1. NaCdIrCl6 in P-31c: r2SCAN+rVV10 electric field gradient V_zz at Ir -0.16 ×10²¹ V/m², η_Q(Ir) 0.00, Ir quadrupolar coupling constant C_Q (absolute value) 3.15 MHz, frequency of the uppermost Ir NQR line 1.57 MHz
2. Mg₂ZnTe₃ in Cc, No. 9: r2SCAN+rVV10 root mean square displacement (RMSD) of Mg along the crystallographic a axis at 298 K 0.136 Å, rms vibrational amplitude of Mg in the b direction at 298 K 0.135 Å, Mg c-axis RMS displacement at 298 K 0.138 Å, root mean square displacement (RMSD) of Zn along the crystallographic a axis at 298 K 0.134 Å, rms vibrational amplitude of Zn in the b direction at 298 K 0.134 Å, Zn c-axis RMS displacement at 298 K 0.133 Å